Formula  Space group  Case  Functional  Work function [eV]
tetragonal ScBiSe  P4/nmm  (110) face, 10.8 Å thin film  r²SCAN+SOC  3.59
tetragonal PdTl2  I4/mcm  (101) face, 6.5 Å thin film  r²SCAN  3.85